bare W(110) versus 4H-SiC(0001), with one OH on each top Si atom, initial uptake of tetrakis(dimethylamido)hafnium with no inhibitor, 10 Pa precursor partial pressure by transition-state theory on rev-vdW-DF2//r²SCAN+rVV10 (no better than guessing on published processes) (remark: this method missed its lab check on sticking probabilities; first steps on ideal surfaces, not a film's selectivity; this approach missed its lab check on selectivity; uptake on W(110) may be too high; uptake on hydroxylated SiC may be too high) → orders of magnitude in uptake-rate ratio, W(110) over hydroxylated SiC, at 150 °C 1.1, orders of magnitude in uptake-rate ratio, W(110) over hydroxylated SiC, at 250 °C 3.1, orders of magnitude in uptake-rate ratio, W(110) over hydroxylated SiC, at 350 °C 4.4